Computed values

| Crystal | Space group | System | Functional | Remark | Result |
|---|---|---|---|---|---|
| NiSi (nickel silicide) | Pnma, #62 | isolated 1.28 nm thick (100) slab, 20 atomic layers, Si termination top and bottom, bulk-truncated d12(Si–Ni) = 0.87 Å, ordered N adatoms (5.4 nm⁻²) on the top face only, 300 K, I ∥ [010] | PBEsol on rescaled r2SCAN geometries | not checked against measurements; partly reconstructed from the ideal cut; functionals differ widely on its moments | ballistic Landauer conductance per unit width at μ − EF = -0.2 eV 8.99 G₀/nm; ballistic Landauer conductance per unit width at μ − EF = -0.1 eV 9.23 G₀/nm; ballistic Landauer conductance per unit width at μ − EF = +0.1 eV 9.09 G₀/nm; ballistic Landauer conductance per unit width at μ − EF = +0.2 eV 8.87 G₀/nm |
| TiSi2 | Fddd | free-standing 1.24 nm thick (111) film, with a the shortest axis and c the longest, 20 atomic layers, both faces Si-terminated and cut 0.28 Å above the next Si layer, with 4.4 O atoms/nm² adsorbed in an ordered layer on the top face, 300 K, current along [10-1] | PBEsol on rescaled r2SCAN geometries | not checked against measurements; partly reconstructed from the ideal cut | ballistic Landauer conductance per unit width at μ − EF = -0.2 eV 6.76 G₀/nm; ballistic Landauer conductance per unit width at μ − EF = -0.1 eV 6.12 G₀/nm; ballistic Landauer conductance per unit width at μ − EF = +0.1 eV 5.13 G₀/nm; ballistic Landauer conductance per unit width at μ − EF = +0.2 eV 4.48 G₀/nm |
| Os2Al3 | I4/mmm | free-standing 1.32 nm thick (110) film, 6 atomic layers, 300 K, current along [1-1-1] | r²SCAN | not checked against measurements | G_ball/W 7.38 G₀/nm; area-normalized ballistic conductance 0.434 ×10¹⁵ S/m²; conductance per unit cross section relative to bulk in the ballistic limit 1.45; σ/σ_bulk (same constant τ) 1.03 |
| intermetallic Al3Hf | I4/mmm, #139 | isolated 2.88 nm thick (001) slab, D0_22, 13-layer slab with Al termination on both sides, T = 300 K, transport along [010] | PBEsol + non-self-consistent spin-orbit coupling on rescaled r2SCAN geometries | not checked against measurements | ballistic Landauer conductance per unit width at μ − EF = -0.2 eV 15.6 G₀/nm; ballistic Landauer conductance per unit width at μ − EF = -0.1 eV 15.2 G₀/nm; ballistic Landauer conductance per unit width at μ − EF = +0.1 eV 14.9 G₀/nm; ballistic Landauer conductance per unit width at μ − EF = +0.2 eV 14.5 G₀/nm |